Calculated properties

MoP in P-6m2, #187, Rh on the P site, rich limits set by the pure elements or spontaneous vacancies, ignoring other compounds / r²SCAN (remark: not checked against measurements) / solution energy of Rh under Mo-rich conditions, relative to bulk Rh 2.19 eV / solution energy of Rh under P-rich conditions, relative to bulk Rh 3.60 eV